bare buckled-dimer Ge(100)-p(2×2) + F (15.6 nm⁻²), recoil ejection of F from the surface, kick along the outward normal to the F atom, which has 1 F-Ge bond to the surface and is outermost, 1.28 nm² cell at 0 K, one trajectory after a recoil of 6.694 eV
functional: r2SCAN molecular dynamics
greatest force pulling the F back: 3.56 eV/Å
rise of the F at the greatest force: 0.71 Å
angle of its flight from the normal (as the F comes clear): 34 degrees
kinetic energy of its lateral motion (as the F comes clear): 0.43 eV
kinetic energy of the slab (as the F comes clear): 0.64 eV
largest displacement in the slab (as the F comes clear): 0.66 Å